First-principles data

When H2O(ad) + O(ad) → 2 OH(ad) on (110)-oriented Mo is calculated with harmonic transition-state theory on optB88-vdW//rev-vdW-DF2 (remark: the same calculation in rev-vdW-DF2 missed its lab check on barriers; a lower minimum lies just before the saddle), the log10 of the forward rate constant in s⁻¹ at 200 °C, per site at unit coverages is 10.1, the log10 of the forward rate constant in s⁻¹ at 300 °C, per site at unit coverages is 10.3 and the log10 of the forward rate constant in s⁻¹ at 400 °C, per site at unit coverages is 10.5. We ran harmonic transition-state theory on r2SCAN+rVV10//rev-vdW-DF2 on the reaction Ru(Me-amd)2(CO)* → Ru(Me-amd)(CO)* + Me-amd* on Ru(10-15) (Me-amd: N,N'-dimethylacetamidinate) (remark: the same calculation in rev-vdW-DF2 missed its lab check on barriers; the barrier may be too low, as DFT didn't follow the whole path) and found that its decadic logarithm of the forward rate coefficient in s⁻¹ at 200 °C is 12.4, its decadic logarithm of the forward rate coefficient in s⁻¹ at 300 °C is 12.5, its decadic logarithm of the forward rate coefficient in s⁻¹ at 400 °C is 12.5 and its log10 of the backward rate constant in site⁻¹ s⁻¹ at 300 °C and unit coverages is 4.7.